Computed values

| formula | symmetry | case | functional | remark | highest Γ-point phonon frequency [cm^-1] |
|---|---|---|---|---|---|
| YZnSn2 | P4/nmm | +1% biaxial strain in the (001) plane | DFT (r2SCAN) | without LO-TO splitting | 176 |
| SSeSn | P3̄m1 | - | HSE06+D3(BJ) | without LO-TO splitting | 348 |